DFT results

1. intermetallic V6AlGa (space group Amm2, no. 38): GGA-PBEsol average volume per atom 13.3 Å^3/atom
2. BaPtO3 (space group Cmcm): MACE-MPA-0 (machine-learned potential) average volume per atom 14.3 Å^3/atom
3. Cd2SiO4 (space group Pbam): optPBE-vdW average volume per atom 11.3 Å^3/atom
4. In4S2Se3Te (space group Pm, no. 6), external pressure of 4.5 GPa: rev-vdW-DF2 average volume per atom 23.9 Å^3/atom
5. AgNCO (space group Pm, no. 6): rev-vdW-DF2 average volume per atom 13.7 Å^3/atom
6. intermetallic Ti2W7 (space group P-3m1, no. 164), +1.2% uniaxial strain parallel to [1-100]: EAM (force field) average volume per atom 16.4 Å^3/atom
7. HfS3 (space group Cmcm): r²SCAN+D3(BJ) average volume per atom 20.7 Å^3/atom
8. As2STe2 (space group P2/m, no. 10): rev-vdW-DF2 average volume per atom 25.6 Å^3/atom
9. Hf3InO (hafnium indium oxide) (space group Cmcm, no. 63), +1.5% (001) biaxial strain: GGA-PBEsol average volume per atom 17.5 Å^3/atom
10. Ge6Se5 (space group C2/m, no. 12): r²SCAN average volume per atom 22.7 Å^3/atom
11. X2-Sc2SiO5 (space group C2/c, no. 15), +1.5% (001) biaxial strain: PET-MAD-S 1.6+D3(BJ) (machine-learned potential) average volume per atom 11.7 Å^3/atom
12. MoSnS2Se2 (space group C2/m, no. 12): LDA average volume per atom 20.6 Å^3/atom